{"compound": "Sc2TiB6", "space_group": "P6/mmm", "method": "PET-OMAD-S (machine-learned potential)", "volume per atom [Å^3/atom]": 9.3}